compound	case	theory	remark	core-level Zn 2p3/2 binding-energy shift (relative to the substrate's own line) [eV]
adsorbate-free wurtzite-type ZnO(10-10)	surface Zn atom (bonded to H and 3 O; 0.3 Å above the adsorbate-free surface's top heavy atom) beside reacted GeH4 (split into GeH3 (on O) and H (on Zn)), surface concentration Γ = 0.75 nm⁻²	HSE06 ΔSCF on r²SCAN+rVV10 geometries	its lab check passed, but had no case like this; other products may be lower	0.35